Task: estimate the r2SCAN+rVV10 result for orthorhombic perovskite BaTiO3(010) with a cubic CdTe(110) overlayer.
Answer: work of separation 0.401 J/m², shortest distance across 2.20 Å and interface dipole 0.477 eV

Task: estimate the r2SCAN+rVV10 result for P-4m2 InGaAs2(100) [zincblende (110)] on I-42d AgInS2(101).
Answer: work of separation 0.727 J/m², shortest distance across 2.29 Å and interface dipole -0.665 eV